First-principles data

1. IrCoAl₂ [P4/mmm, no. 123], [001] axis strained uniaxially by +2.4%: CHGNet 0.3.0 (machine-learned potential) average volume per atom 12.8 Å^3/atom
2. BiSbS₃, free-standing 2D crystal: PET-OMat-S (machine-learned potential) ΔHf -0.28 eV/atom
3. ZnWO4 [C2/c]: r2SCAN (remark: doubtful: it includes the strain energy of another functional's geometry) energy relative to the P2/c phase 58.83 meV/atom
4. Ni₂AuAgF₇ [Imma, no. 74]: PBE+U average volume per atom 13.6 Å^3/atom
5. TiReSe₄ [P6̄m2, no. 187]: PBE+D3(BJ) average volume per atom 20.2 Å^3/atom
6. TiVO₄, free-standing 2D crystal, under an in-plane biaxial strain of -0.8%: SevenNet-0 (machine-learned potential) energy difference ΔE with respect to the unstrained lattice 1.539 meV/atom, mean normal membrane stress (tension positive) -1.211 N/m
7. IrPtSi2 [P21/m], -0.75% biaxial strain in the (100) plane: PET-MAD-S 1.6 (machine-learned potential) energy difference ΔE with respect to the unstrained lattice 1.781 meV/atom, average in-plane stress (tensile positive) -2.569 GPa
8. NbO (niobium(II) oxide) [Pm3̄m, no. 221], under biaxial strain of +2% in the (001) plane, other dimensions fixed: PBEsol (remark: without LO-TO splitting) ω_max(Γ) 492 1/cm
9. Ta3Co3Ge2Si [P-6]: PBEsol DOS at EF 0.715 states/eV per atom
10. ordered ReS₁.₅Se₀.₅ [P3m1, no. 156]: PBE+D3(BJ) average volume per atom 17.4 Å^3/atom
11. Co₆GeSi₅ [Pmm2, no. 25], [001] axis strained uniaxially by -1.5%: CHGNet 0.3.0 (machine-learned potential) (remark: doubtful: it relaxed to a cell whose proportions differ from the given one's by over 8%) average volume per atom 11.9 Å^3/atom
12. LiTiTe₂ [P3̄m1, no. 164]: LDA total magnetic moment per atom 0.00 μB/atom